PBE0-D3(BJ) gives the gas-phase reaction SiCl3(OMe) → SiCl2(OMe) + Cl a bond dissociation enthalpy at 298 K of 457.9 kJ/mol and a reaction entropy at 298 K and 1 bar of 150 J/(mol K). ωB97M-V//PBE0-D3(BJ) gives the gas-phase reaction ScCp3 → ScCp2 + Cp (remark: not checked against measurements) a bond dissociation enthalpy at 298 K of 296.8 kJ/mol, a Gibbs energy of reaction at 298 K and 1 bar of 227 kJ/mol, a Gibbs energy of reaction at 500 K and 1 bar of 182 kJ/mol and a Gibbs energy of reaction at 700 K and 1 bar of 139 kJ/mol. ωB97M-V//PBE0-D3(BJ) gives the gas-phase reaction BCl2(NH2) → BCl2 + NH2 (remark: not checked against measurements) a bond dissociation enthalpy at 298 K of 574.8 kJ/mol, a Gibbs energy of reaction at 298 K and 1 bar of 524 kJ/mol, a Gibbs energy of reaction at 500 K and 1 bar of 489 kJ/mol and a Gibbs energy of reaction at 700 K and 1 bar of 455 kJ/mol. CCSD(T)//PBE0-D3(BJ) gives the gas-phase reaction Ge(NH2)(NMe2)3 → Ge(NH2)(NMe2)2 + NMe2 (remark: not checked against measurements) a bond dissociation enthalpy at 298 K of 318.2 kJ/mol. CCSD(T)//PBE0-D3(BJ) gives the gas-phase reaction GeMe2Cl2 → GeMeCl2 + Me a bond dissociation enthalpy at 298 K of 337.0 kJ/mol. r²SCAN-D4//PBE0-D3(BJ) gives the gas-phase reaction ZnHBr → ZnH + Br a bond dissociation enthalpy at 298 K of 397.1 kJ/mol. r²SCAN-D4//PBE0-D3(BJ) gives the gas-phase reaction MoO(NEt2)4 → MoO(NEt2)3 + NEt2 (remark: not checked against measurements) a bond dissociation enthalpy at 298 K of 152.8 kJ/mol. ωB97M-V//PBE0-D3(BJ) predicts that the gas-phase reaction BCl2(dmae) → BCl2 + dmae (dmae: 2-dimethylaminoethoxo) (remark: not checked against measurements) has a bond dissociation enthalpy at 298 K of 628.4 kJ/mol, a Gibbs energy of reaction at 298 K and 1 bar of 563 kJ/mol, a Gibbs energy of reaction at 500 K and 1 bar of 518 kJ/mol and a Gibbs energy of reaction at 700 K and 1 bar of 474 kJ/mol.